With PBEsol, we obtain for C2SiTi in P-4m2 a min. optical phonon freq. at Γ (imag. as negative) of 255.5 cm-1.
Calculations on AuBiS2 in P3m1 with PBEsol yield a mass density of 7.495 g/cm^3, an average nearest-neighbor distance of 2.574 Å and a mean radius of the first coordination shell around the sulfur site of 2.613 Å.
With r²SCAN0, we obtain for ordered Rb0.6Na0.4Br in I4/mmm a theoretical lowest direct bandgap of 6.048 eV.
Calculations on Co2Pd in P-3m1 with PBEsol yield a lattice parameter along the a axis of 2.588 Å, a unit-cell edge length c of 6.204 Å, a mass density of 10.35 g/cm^3, an average nearest-neighbor distance of 2.457 Å, a minimum distance from Pd to its nearest neighbors of 2.588 Å and a d_max from Pd to its first coordination shell of 2.633 Å.